Calculated properties

Mg3SnZr2O9 [Cmmm], at 12 GPa by DFT (r2SCAN) -> computed E_gap 2.08 eV
ordered Ge₀.₅Si₀.₅O₂ [C222₁] by DFT (PBE) (remark: doubtful: it includes the strain energy of another functional's geometry) -> formation energy -2.10 eV atom⁻¹
ordered Zr₀.₅Ti₀.₅Se₂ [P2₁/m] by B3LYP -> computed minimum vertical band gap 1.558 eV
tetragonal BFO, under an applied pressure of 2 GPa by hybrid DFT (HSE06) -> computed E_gap 3.41 eV